Computed values

Task: estimate the PBEsol ΔSCF on r²SCAN+rVV10 geometries result for a C atom (in C4H12NO3Si; bonded to 3 H and N; one of 2 alike) of the adsorbed product of the step O-SiMe2(NMe2)* + O3 → O-SiMe(NMe2)(CH2-OOOH)* (earlier: SiMe2(NMe2)2 binds at O-H and loses NMe2 as HNMe2) on α-cristobalite SiO2(101) slab with single (Q3) silanols at a coverage of 4.9 nm⁻² (adsorption density 0.61 nm⁻²) (remark: not checked against measurements; the product may have lower forms).
Answer: core-level C 1s binding-energy shift (relative to C bonded to 3 H and N in gaseous SiMe2(NMe2)2) 0.15 eV

Task: estimate the PBEsol ΔSCF on r²SCAN+rVV10 geometries result for a C atom (in C6H16NSi; bonded to H, N and 2 C; one of 2 alike) of reacted SiH3(NiPr2) (split into C6H16NSi (on O) and H (on Mo)) on Mo(110)-(2×1) with 0.5 ML of O in threefold hollow sites (adsorption density 0.89 nm⁻²) (remark: not checked against measurements; other products may be lower; the hole is probably overscreened in this small cell).
Answer: core-level C 1s binding-energy shift (relative to C bonded to H, N and 2 C in gaseous SiH3(NiPr2), after adding the adsorbate-free surface's work function) -0.43 eV

Task: estimate the RPBE ΔSCF on r²SCAN+rVV10 geometries result for a C atom (bonded to 3 H and Si; one of 3 alike) of intact adsorbed SiHMe3 on (2×2)-O/Ru(0001) (0.25 ML, hcp hollow) (adsorption density 0.99 nm⁻²) (remark: not checked against measurements; at best metastable, as a reacted form is lower).
Answer: core-level C 1s binding-energy shift (relative to C bonded to 3 H and Si in gaseous SiHMe3, after adding the adsorbate-free surface's work function) -0.67 eV

Task: estimate the PBEsol ΔSCF on r²SCAN+rVV10 geometries result for a C atom (in C6H18HfN3; bonded to 3 H and N; one of 6 alike) of reacted Hf(NMe2)4 (split into C6H18HfN3 (on Hf and O) and C2H7N (with H from the slab, with no bond to the surface)) on hydroxylated monoclinic HfO2 (-111) facet with 2.3 terminal OH and 2.3 μ-OH groups per nm² (adsorption density 0.76 nm⁻²) (remark: not checked against measurements; other products may be lower).
Answer: core-level C 1s binding-energy shift (relative to C bonded to 3 H and N in gaseous Hf(NMe2)4) -0.23 eV